Calculated properties

With HSE06, we obtain for a Nb_B center in hexagonal boron nitride a nearest-neighbour Nb–N distance, charge state -1 of 1.98 Å, a displacement of Nb from the lattice site in charge state -1 of 1.34 Å, a nearest-neighbour Nb–N distance, charge state -2 of 2.03 Å and a displacement of Nb from the lattice site in charge state -2 of 1.42 Å.
Calculations on a Nb_Al center in w-aluminium nitride with DD-RSH-CAM yield a nearest-neighbour Nb–N distance, charge state +2 of 1.92 Å, a displacement of Nb from the lattice site in charge state +2 of 0.05 Å, a nearest-neighbour Nb–N distance, charge state +1 of 1.95 Å, a displacement of Nb from the lattice site in charge state +1 of 0.16 Å, a nearest-neighbour Nb–N distance, charge state 0 of 2.05 Å and a displacement of Nb from the lattice site in charge state 0 of 0.25 Å.